Simulation summary

According to DFT-r2SCAN, Zn on the Ga site in LaPd$_{2}$Ga in R-3m (1 out of 8) has a lattice constant a of 4.412 Å, a lattice constant c of 14.73 Å, a doped-site bond distance d$_{avg}$, averaged over the 6 nearest neighbours of 2.630 Å and an atomic volume change ΔΩ/Ω$_{0}$ of -0.164 %.
At the DFT-r2SCAN level, Ge on the Ga site (site 3 of 5) in Ba$_{2}$Ga$_{7}$Sn in C222 (1 out of 21) shows a lattice constant a of 6.648 Å, a b of 6.635 Å, a lattice constant c of 10.69 Å, a doped-site bond distance d$_{avg}$, averaged over the 4 nearest neighbours of 2.797 Å and an atomic volume change ΔΩ/Ω$_{0}$ of 0.230 %.
According to DFT-r2SCAN, As on the Te site in Ge$_{7}$S$_{2}$Se$_{4}$Te in R3m (1 out of 4) has a lattice constant a of 3.884 Å, a lattice constant c of 74.83 Å, a doped-site bond distance d$_{avg}$, averaged over the 6 nearest neighbours of 2.832 Å and an atomic volume change ΔΩ/Ω$_{0}$ of -1.095 %.
At the DFT-r2SCAN level, CoPd7 in Fm-3m shows a lattice constant a of 7.766 Å.
According to DFT-r2SCAN, Ta on the Hf site in Cu$_{2}$HfP$_{2}$ in P-3m1 (1 out of 6) has a lattice constant a of 3.765 Å, a lattice constant c of 6.132 Å, a doped-site bond distance d$_{avg}$, averaged over the 6 nearest neighbours of 2.612 Å and an atomic volume change ΔΩ/Ω$_{0}$ of -0.943 %.
At the DFT-r2SCAN level, Ge on the Si site (next to 5 Si, 4 Ta and 1 W) in TaWSi$_{4}$ in C2/m (1 out of 24) shows a lattice constant a of 12.59 Å, a b of 3.245 Å, a lattice constant c of 8.615 Å, a doped-site bond distance d$_{avg}$, averaged over the 10 nearest neighbours of 2.676 Å and an atomic volume change ΔΩ/Ω$_{0}$ of 0.459 %.
At the DFT-r2SCAN level, Ge on the Ga site (site 4 of 4) in Ga$_{4}$AlAsSb$_{4}$ in R3m (8.33% Ge doping) shows a lattice constant a of 4.299 Å, a lattice constant c of 52.51 Å, a doped-site bond distance d$_{avg}$, averaged over the 4 nearest neighbours of 2.694 Å and an atomic volume change ΔΩ/Ω$_{0}$ of 0.891 %.
At the DFT-r2SCAN level, Pd on the Ta site in tantalum(V) oxide in Cmmm (1 out of 8) shows a lattice constant a of 3.859 Å, a b of 12.93 Å, a lattice constant c of 3.848 Å, a doped-site bond distance d$_{avg}$, averaged over the 6 nearest neighbours of 1.963 Å and an atomic volume change ΔΩ/Ω$_{0}$ of -0.564 %.
According to DFT-r2SCAN, Ta on the Nb site in Nb$_{2}$Ru$_{6}$B in Fm-3m (1 out of 8) has a lattice constant a of 7.900 Å, a doped-site bond distance d$_{avg}$, averaged over the 12 nearest neighbours of 2.792 Å and an atomic volume change ΔΩ/Ω$_{0}$ of -0.016 %.
At the DFT-PBEsol level, Fe$_{8}$Si in I4/mmm (remark: doubtful) shows a lattice constant a of 7.277 Å, a lattice constant c of 3.447 Å, a density of 8.637 g/cm3, a mean nearest-neighbour (NN) spacing of 2.343 Å and a minimum interatomic distance of 2.309 Å.
According to DFT-r2SCAN, Mn on the Nb site (12-fold site) in Be$_{2}$Nb$_{3}$ in P4/mbm (1 out of 18) has a lattice constant a of 6.455 Å, a lattice constant c of 3.354 Å, a doped-site bond distance d$_{avg}$, averaged over the 12 nearest neighbours of 2.753 Å and an atomic volume change ΔΩ/Ω$_{0}$ of -1.871 %.
At the DFT-r2SCAN level, Ti$_{3}$WNi$_{2}$ in P4/mmm shows a lattice constant a of 3.106 Å, a lattice constant c of 8.872 Å, a density of 8.629 g/cm3, a mean nearest-neighbour (NN) spacing of 2.630 Å and a minimum interatomic distance of 2.582 Å.
At the DFT-r2SCAN level, Ca on the La site in LaSbP$_{2}$ in Cm (1 out of 9) shows a lattice constant a of 11.42 Å, a b of 3.959 Å, a lattice constant c of 4.362 Å, a doped-site bond distance d$_{avg}$, averaged over the 9 nearest neighbours of 3.192 Å and an atomic volume change ΔΩ/Ω$_{0}$ of -0.424 %.
According to DFT-r2SCAN, Ca$_{2}$In$_{8}$Sn in Cmmm has a lattice constant a of 6.603 Å, a b of 6.615 Å and a lattice constant c of 13.65 Å.
According to DFT-r2SCAN, Mn substituting for Ti in Ti3IrPdIn3 in P-6 (1 in 9) has a lattice constant a of 7.347 Å, a lattice constant c of 3.064 Å, a doped-site bond distance d$_{avg}$, averaged over the 12 nearest neighbours of 2.924 Å and an atomic volume change ΔΩ/Ω$_{0}$ of 0.040 %.
According to DFT-PBEsol, LiCe$_{2}$O$_{3}$H in Immm has a lattice constant a of 3.447 Å, a b of 3.677 Å, a lattice constant c of 12.40 Å, a density of 7.106 g/cm3, a mean nearest-neighbour (NN) spacing of 2.036 Å and a minimum interatomic distance of 1.723 Å.
At the r2SCAN+D3(BJ) level, ZrTi$_{2}$Sn$_{2}$S$_{10}$ in C2/m shows a lattice constant a of 13.18 Å, a b of 3.566 Å, a lattice constant c of 13.88 Å, a density of 3.796 g/cm3, a mean nearest-neighbour (NN) spacing of 2.461 Å and a β angle of the conventional unit cell of 92.15 deg.
At the DFT-r2SCAN level, CoPt$_{6}$Ni$_{5}$ in P4/mmm shows a lattice constant a of 3.828 Å and a lattice constant c of 10.79 Å.
According to DFT-r2SCAN, Ta substituting for Mo in Mo3Ir in Pm-3n (16.7% Ta) has a lattice constant a of 4.998 Å, a doped-site bond distance d$_{avg}$, averaged over the 14 nearest neighbours of 2.905 Å and an atomic volume change ΔΩ/Ω$_{0}$ of 1.819 %.
According to DFT-r2SCAN, Sc$_{2}$Ti$_{3}$Mn$_{3}$P$_{4}$ in Pmm2 (remark: doubtful) has a lattice constant a of 3.625 Å, a b of 3.656 Å, a lattice constant c of 13.61 Å, a density of 4.808 g/cm3, a mean nearest-neighbour (NN) spacing of 2.559 Å and an average distance between Mn and its 5 nearest neighbours of 2.579 Å.
At the DFT-r2SCAN level, P on the O site (site 1 of 4) in HfVO$_{4}$ in C2/m (1 out of 24) shows a lattice constant a of 13.10 Å, a b of 3.834 Å, a lattice constant c of 6.654 Å, a doped-site bond distance d$_{avg}$, averaged over the 3 nearest neighbours of 2.404 Å and an atomic volume change ΔΩ/Ω$_{0}$ of 2.249 %.
As measured, GeS (amorphous) has a density of 3.31 g/cm³ (red-brown form, specific gravity). At the HSE06+D3 level, germanium monosulfide in Imma shows a lattice constant a of 3.418 Å, a b of 4.140 Å, a lattice constant c of 15.19 Å, a density of 3.236 g/cm3, a mean nearest-neighbour (NN) spacing of 2.230 Å and an average distance between Ge and its 4 nearest neighbours of 2.354 Å.
At the DFT-r2SCAN level, Ga on the Al site (next to 2 P and 2 Sb) in Al$_{3}$PAsSb in C222$_{1}$ (1 out of 12) shows a lattice constant a of 5.786 Å, a b of 17.21 Å, a lattice constant c of 5.774 Å, a doped-site bond distance d$_{avg}$, averaged over the 4 nearest neighbours of 2.511 Å and an atomic volume change ΔΩ/Ω$_{0}$ of -0.144 %.
According to DFT-r2SCAN, Br on the Se site in Pt$_{3}$Bi$_{2}$Se$_{2}$ in I2$_{1}$3 (1 out of 8) has a lattice constant a of 8.628 Å, a doped-site bond distance d$_{avg}$, averaged over the 3 nearest neighbours of 2.554 Å and an atomic volume change ΔΩ/Ω$_{0}$ of 0.715 %.